Simulation summary

Q: What does r²SCAN+D3 give for cubic CsPbCl₃?
A: The orientation-averaged shear modulus G is 10.8 GPa, the polycrystalline Young's modulus E is 28.5 GPa, the polycrystalline Poisson's ratio ν is 0.316, the single-crystal elastic constant C11 is 60.7 GPa, the single-crystal elastic constant C12 is 8.3 GPa and the single-crystal elastic constant C13 is 8.3 GPa.
Measurements on CsPbCl3 (Pm-3m) find a shear modulus of 5.67 GPa (cubic perovskite, single crystal, 323 K, isotropic Hill average from single-crystal elastic constants, ultrasonic pulse) and a Poisson's ratio of 0.373 (cubic perovskite, 323 K, Hill average of single-crystal constants, pulse ultrasonic elastic constants).

Q: What does r²SCAN+D4 give for Ca4GdO(BO3)3 (space group Cm)?
A: The orientation-averaged shear modulus G is 43.7 GPa, the polycrystalline Young's modulus E is 116 GPa, the polycrystalline Poisson's ratio ν is 0.324, the single-crystal elastic constant C11 is 177 GPa, the single-crystal elastic constant C12 is 71.0 GPa and the single-crystal elastic constant C13 is 87.1 GPa.

Q: What does BEEF-vdW give for stibnite (Sb₂S₃)?
A: The orientation-averaged shear modulus G is 9.72 GPa, the polycrystalline Young's modulus E is 24.5 GPa, the polycrystalline Poisson's ratio ν is 0.261, the single-crystal elastic constant C11 is 15.6 GPa, the single-crystal elastic constant C12 is 9.4 GPa and the single-crystal elastic constant C13 is 7.7 GPa.

Task: estimate the PBE0 result for Be₃Mn₄Si₃O₁₂S (space group P-43n, cubic).
Answer: orientation-averaged shear modulus G 48.9 GPa, polycrystalline Young's modulus E 129 GPa, polycrystalline Poisson's ratio ν 0.324, single-crystal elastic constant C11 175 GPa, single-crystal elastic constant C12 95.9 GPa and single-crystal elastic constant C13 95.9 GPa